rev-vdW-DF2 predicts that N2H4* dissociation to NH2NH* and H* on Ir(111) with 1.2 preadsorbed methylcyclopentadienyl groups per nm² (1.61 nm² of surface per periodic cell) (remark: not checked against measurements) has a reaction energy at infinite separation of the adsorbed species of -0.22 eV.
rev-vdW-DF2//r2SCAN+rVV10 predicts that the reaction O-H* + HfCp(NMe2)3 → O-Hf(NMe2)3* + CpH (HfCp(NMe2)3 = (cyclopentadienyl)tris(dimethylamido)hafnium) on hydroxylated m-ZrO2(-111) with 4.5 bridging OH/nm² (cell footprint 1.33 nm²) (remark: not checked against measurements; other bonds change too) has a reaction energy from the separated reactants to the adsorbed products of -2.50 eV, a reaction energy from the separated reactants to the separated products of -2.00 eV and an E_des of the gaseous product of 0.50 eV.
RPBE//rev-vdW-DF2 predicts that the reaction TiI4* + SiH3* → TiI3* + SiH3I* on Si-terminated TiSi(210) (axes b < c < a) (remark: this method puts whole depositions too far uphill) has a reaction energy at infinite separation of the adsorbed species of -0.28 eV.
r2SCAN+rVV10//rev-vdW-DF2 gives Ir(CH2CHCH2)(CO)* decomposition to Ir(CH2CHCH2)* + CO* on an Si-terminated IrSi(011) slab with axes labelled so that b < a < c (remark: this method puts whole depositions too far uphill) a reaction energy at infinite separation of the adsorbed species of 0.27 eV.
r2SCAN+rVV10 gives the reaction RuCp2 → Ru(C5H5)* + C5H5* (RuCp2 = bis(cyclopentadienyl)ruthenium) on clean molybdenum (110) surface (cell footprint 1.12 nm²) (remark: not checked against measurements) a reaction energy from the separated reactants to the adsorbed products of -4.48 eV.
rev-vdW-DF2 predicts that cleavage of chlorine from surface-bound SiCl2F2, with SiClF2 and Cl both staying adsorbed, on CoSi2(111) terminated by silicon (remark: not checked against measurements) has a reaction energy at infinite separation of the adsorbed species of -0.78 eV.
rev-vdW-DF2//r2SCAN+rVV10 predicts that the reaction [C2H3O2]* + Hf(MeCp)2Me(OMe) → Me* + [C2H3O2]Hf(MeCp)2(OMe) (Hf(MeCp)2Me(OMe) = methoxo(methyl)bis(methylcyclopentadienyl)hafnium) at a full inhibitor layer of acetic acid (bound by AcOH + NH2* → C2H3O2* + NH3; 4.3 per nm²) on a-Si3N4 slab terminated by NH2 (4.3 nm⁻²) and NH (4.3 nm⁻²) (cell footprint 1.16 nm²) (remark: not checked against measurements; its edge-sharing tetrahedra may be unusually reactive; one patch of a glass that a learned potential made; the slab has a lower form) has a reaction energy from the separated reactants to the adsorbed products of -0.31 eV.
optB88-vdW//rev-vdW-DF2 gives cleavage of hydrogen from surface-bound AlH2Cl, with AlHCl and H both staying adsorbed, on Al3Ti(110) terminated by aluminum (remark: this method puts whole depositions too far uphill) a reaction energy at infinite separation of the adsorbed species of 0.08 eV.
r2SCAN+rVV10//rev-vdW-DF2 predicts that *RuCl(CO)2 → *RuCl(CO) + *CO on the Al-terminated (100) facet of RuAl (remark: this method puts whole depositions too far uphill) has a reaction energy at infinite separation of the adsorbed species of 1.32 eV.
ωB97M-V//r2SCAN+rVV10 predicts that the reaction O-H* + (O)2Hf(NEtMe)2* → (O)3Hf(NEtMe)* + HNEtMe (later ligand exchange; following O-H* + Hf(NEtMe)4 → O-Hf(NEtMe)3* + HNEtMe and then O-H* + O-Hf(NEtMe)3* → (O)2Hf(NEtMe)2* + HNEtMe; the grafted Hf is bonded to three O of the surface) on monoclinic HfO2(-111) with hydroxyl coverages of 2.3 OH/nm² (terminal) and 2.3 OH/nm² (bridging) (cell cross-section 1.31 nm² parallel to the surface) (remark: not checked against measurements) has a ΔE to the non-interacting products (reaction energy) of 2.65 eV, a reaction energy including product desorption, at the best site found of 1.85 eV, an energy of reaction to the adsorbed products (desorption not included) of 0.76 eV and a desorption energy of the gas-phase product of 1.89 eV.
rev-vdW-DF2//r2SCAN+rVV10 gives the reaction Ru(EtCp)2 → Ru(EtCp)* + EtCp* (Ru(EtCp)2 = bis(ethylcyclopentadienyl)ruthenium) on Ru(0001) + (2×2)-O_hcp at θ = 1/4 (cell footprint 1.01 nm²) (remark: not checked against measurements) a reaction energy before product desorption, relative to the separated reactants, with the surface annealed of -0.82 eV.
r2SCAN+rVV10 predicts that the etch step (*Ge)(*Si)SiF2 + F(g) → (*Si)SiF3 + *Ge• (F• breaking the Si-Ge back bond, from the Si side; once the site has reacted with 1 F2; Ge in place of one of the site's Si neighbours) on (2×1)-reconstructed Si(100) carrying one F on every dimer atom (simulation cell with a 1.18 nm² cross-section parallel to the surface) (remark: not checked against measurements; the path was followed in a higher electronic state) has a reaction energy ΔEr from the isolated reactants to the product of -4.23 eV.
r2SCAN+rVV10 predicts that the reaction Mo(CO)6 → Mo(CO)5* + CO* at a full inhibitor layer of butanal (bound by butanal → C4H7O* + ½ H2; 4.0 per nm²), less one molecule per cell, on clean tungsten (110) surface (cell footprint 1.48 nm²) (remark: not checked against measurements) has a reaction energy from the separated reactants to the adsorbed products of -3.42 eV.
r2SCAN+rVV10//rev-vdW-DF2 predicts that the reaction NbH3Cp2* → NbH3(cyclo[CCHCHCHCH])(Cp)* + H* on Si-terminated NbSi2(10-12) (remark: this method puts whole depositions too far uphill) has a reaction energy at infinite separation of the adsorbed species of -0.92 eV.
rev-vdW-DF2 gives the reaction CH3* → CH2* + H* on Si-terminated ZrSi2(021) (axes c < a < b) (remark: not checked against measurements) a reaction energy at infinite separation of the adsorbed species of 0.31 eV.
ωB97M-V//r2SCAN+rVV10 gives the reaction O-H* + TiCl4 → O-TiCl3* + HCl (first ligand exchange) on amorphous InGaZnO4 with 6.9 OH/nm² (cell cross-section 1.16 nm² parallel to the surface) (remark: not checked against measurements; one patch of a glass that a learned potential made; other bonds change too) a reaction energy from separated reactants to separated products of -1.47 eV, an E_rxn with the gaseous product still adsorbed, relative to the separated reactants of -1.55 eV and a desorption energy of the gas-phase product of 0.08 eV.